First-principles data

Y2WO6 (C2/m); mBJ; theoretical smallest direct gap: 3.108 eV
Ge2Sb2Se5 (Cm); GGA-PBEsol; volume: 25.1 Å³ per atom
Kr (Fm-3m), at 6 GPa; HISS; mean electron mass: 0.35 electron masses [expt.: Kr (solid, Fm-3m) at ambient pressure: electron mass = 0.5 m_e (from Wannier series of methyl iodide impurity, impurity absorption spectra)]
MoSnS2Te2 (P-3m1); BEEF-vdW (remark: without LO-TO splitting); top optical phonon: 382 cm⁻¹
In3BP2Sb2 (Pm); GGA-PBEsol; density of states within about 0.2 eV of the Fermi level: 0.401 states/eV per atom
BI3 (P63/m), at 8 GPa; r2SCAN+D3(BJ); volume: 27.3 Å³ per atom
Ga3Se2S (P3m1), -0.75% biaxial strain in the (0001) plane; MS2; hole mass (harmonic mean over directions): 0.459 m_e
C27H20OS2 (P-1); rVV10 (remark: doubtful); hole mass (harmonic mean over directions): 4.664 m_e
Sn4TeS7 (P3m1), +3% biaxial strain in the (0001) plane; MACE-MPA-0+D3(BJ) (machine-learned potential); energy relative to the unstrained cell: 17.78 meV/atom; mean in-plane stress, positive in tension: 3.785 GPa
K2CuC2O6 (Fdd2), at 3 GPa; HLE16; net moment: 0.09 μB per atom
HfTaW2Ge2 (P4mm); GGA-PBEsol; lowest optical phonon at the zone centre (negative if imaginary): 76.41 cm⁻¹
TaW6Al (R-3m); HSE (remark: without LO-TO splitting); top optical phonon: 319 cm⁻¹
Pb2SSe, two-dimensional (2D) nanosheet, -1.6% biaxial strain in its plane; HSEsol; theoretical smallest direct gap: 1.751 eV
ScSn2TaO6 (Fm-3m); r²SCAN; energy of formation: -2.42 eV per atom
Sr2IrO4 (P2/m); GGA-PBEsol; longitudinal speed of sound in a polycrystal: 4.845 km/s; transverse speed of sound in a polycrystal: 2.661 km/s; elastic Debye temperature: 347.0 K
Cu5Sn (R32), +0.75% shear strain between [1-100] and [0001]; PET-MAD-S 1.6 (machine-learned potential); energy relative to the unstrained cell: 0.102 meV/atom; shear stress: 0.362 GPa
YLuAl2O6 (P-3m1); r²SCAN; lattice constant a: 3.414 Å; lattice constant c: 11.44 Å; density: 5.954 g/cm³; mean distance to the nearest neighbour: 1.927 Å
CsRbH2Cl4 (I422), at 1 GPa; r²SCAN; mean electron mass: 0.44 electron masses
TiZnAl (P63/mmc), -2% uniaxial strain along [1-100]; MACE-MPA-0 (machine-learned potential); energy relative to the unstrained cell: 4.656 meV/atom; uniaxial stress, positive in tension: -5.021 GPa
YFeIn5 (P4/mmm); r²SCAN (remark: not the ground state); volume: 22.9 Å³ per atom
GaAl4BP6 (Cm); GGA-PBEsol; energy of formation: -0.41 eV per atom
Cs2NiCl5 (P4/mmm); HSE; net moment: 0.00 μB per atom
Co5CuAl4 (P4/mmm), at 5 GPa; r2SCAN+rVV10; net moment: 0.15 μB per atom
YBiIn2O6 (P-6m2); HSE; theoretical band gap: 2.22 eV